optB88-vdW predicts that Ti2NiMnO6 [R3, rhombohedral] (remark: not the ground state; doubtful: it includes the strain energy of another functional's geometry) has an energy of mixing from MnTiO3 and NiTiO3 in the R3c structure of 10.29 meV/atom.